## polar orthorhombic (space group No. 29) ZrO2 with Mg on 3.12% of cation sites, compensating V_O on 1.56% and uncompensated V_O on 3.12% of O sites, stress-free, one quasi-random Zr31MgO61 cell, single domain, axis 1 the long one and 3 along the polarization as counted from fluorite
HSE06 results
remark: not checked against measurements
piezoelectric modulus d31: -1.3 pm/V
piezoelectric modulus d32: -2.0 pm/V
piezoelectric modulus d15: 0.4 pm/V
piezoelectric modulus d24: 13.1 pm/V

## polar orthorhombic (Pca21) Hf0.25Zr0.75O2 with Al on 6.25% of the cation sites and compensating vacancies on 1.56% of the O sites, stress-free, one quasi-random Zr23Hf7Al2O63 cell, single domain, axis 1 the long one and 3 along the polarization as counted from fluorite
r²SCAN+rVV10 results
remark: not checked against measurements
piezoelectric modulus d31: -3.5 pm/V
piezoelectric modulus d32: -3.3 pm/V
piezoelectric modulus d15: -3.9 pm/V
piezoelectric modulus d24: 14.4 pm/V